Simulation summary

polar Pca2_1 Hf0.5Zr0.5O2(001) slab between the Ta faces of two TaN(111) electrodes shorted together, 8 cation planes thick, ordered alloy, rock-salt TaN strained to fit the film, abrupt single-domain model, polarization counted from cubic fluorite, with 1/2 O added and 1/2 H added for each outermost cation at its top interface, polarized toward the top interface, at the interface that the polarization points toward
functional: r2SCAN+rVV10
remark: not checked against measurements; an electrode reconstructed
density of atomic contacts across the interface between film-side H and electrode-side Ta: 6.3 per nm²
smallest interatomic separation between film-side H and electrode-side Ta: 1.83 Å
⟨d⟩ of H(film)–Ta(electrode) contacts: 1.89 Å
density of atomic contacts across the interface between film-side O and electrode-side Ta: 13.9 per nm²
smallest interatomic separation between film-side O and electrode-side Ta: 1.97 Å
⟨d⟩ of O(film)–Ta(electrode) contacts: 2.06 Å